Calculated properties

beta-gallia in No. 12, (110)-oriented surface, 12.0 Å slab / DFT (PBEsol) (remark: doubtful: it includes the strain energy of another functional's geometry) / E_surf 1.73 J/m2
ZrTi2 in No. 191, (10-10)-oriented surface, 12.1 Å slab / DFT (PBE) (remark: doubtful: it includes the strain energy of another functional's geometry) / E_surf 2.04 J/m2